Formula  Symmetry  Case  Method  Remark  Surface energy γ [J/m2]  lab value
PbAs2Te4 (1 0 0)  C2/m  -  r2SCAN+rVV10  perhaps lowered by a distortion  0.30  -
Na2SnGeI3Br3 (2 0 -3)  P2_1/m  -  r2SCAN+rVV10  -  0.16  -
PbSc3Te6 (1 3 -1)  C2/m  -  DFT-PBEsol  -  0.37  -
C15 LaMg2  Fd-3m  (311) surface  DFT (r2SCAN)  -  0.87  -
FeCo3  Fm-3m  (111) surface  DFT (r2SCAN)  -  2.63  -
Li2Pd5In2 (1 0 0)  P4/mmm  -  DFT (r2SCAN)  -  1.21  -
CaMg2Bi2 (0001)  P-3m1  -  DFT (r2SCAN)  -  0.54  -
TlBaLaSc2Se2S4 (1 1 -1)  Cc  -  DFT (r2SCAN)  -  0.50  -
LuBi (11-22)  P-6m2  -  DFT (r2SCAN)  -  0.64  -
TmLuO3 (11-20)  R-3  -  r2SCAN+rVV10  -  1.75  -
As2Se3 (2 0 1)  C2/m  -  r2SCAN+rVV10  -  0.22  -
TiAl7 (1 1 3)  P4/nmm  -  DFT (r2SCAN)  -  1.22  -
ScMgRhSn (3 1 1)  F-43m  -  DFT (r2SCAN)  may be polar  1.04  -
HfSiO4  I41/amd  (110) surface  DFT (r2SCAN)  -  1.51  -
ZrTa2B6 (11-26)  P6/mmm  -  DFT (r2SCAN)  -  2.22  -
chalcopyrite TlAgTe2 (2 1 1)  -  -  r2SCAN+rVV10  -  0.39  -
La3MgSb5 (10-10)  P6_3/mcm  -  DFT (r2SCAN)  -  0.54  -
LiMg2GeP3 (0 1 0)  Cc  -  DFT (r2SCAN)  -  0.62  -
ordered In0.25Ga0.75S (0001)  P3m1  another cut  r2SCAN+rVV10  -  0.13  -
Cu2BeSnTe4  I-4  (102) surface  r2SCAN+rVV10  may be polar  0.56  -
CsAgCdTeSe (3 0 2)  Pnma  -  r2SCAN+rVV10  -  0.43  -
Sr8Sb4SeS  I-4  (211) surface  r2SCAN+rVV10  perhaps lowered by a distortion  0.70  -
ordered Hf0.5Zr0.5Si (0 0 1)  Amm2  -  DFT (r2SCAN)  -  1.83  -
zinc-blende RuC (1 1 1)  -  -  DFT (r2SCAN)  may be polar  2.09  -
Ca3La7Ce3N13 (10-11)  R3  -  DFT (r2SCAN)  -  0.98  -
face-centered cubic Co (2 1 1)  -  -  DFT (r2SCAN)  -  2.69  Co (Fm-3m): mean surface energy 2.282 J/m² (high temperature, near melting point)
MgHgSn2P4 (1 0 1)  I-4  -  r2SCAN+rVV10  may be polar  0.88  -
TlInGaI3 (1 0 -1)  P2_1/m  -  r2SCAN+rVV10  -  0.24  -
CaGa2Si2As2  R-3m  (01-15) surface  DFT (r2SCAN)  -  0.86  -
YB6  Pm-3m  (100) surface  DFT (r2SCAN)  -  2.11  -
BaAlGe (11-22)  P-6m2  -  DFT (r2SCAN)  -  0.68  -
AlTiNbO6 (1 1 0)  P4_2nm  -  DFT (r2SCAN)  -  1.06  -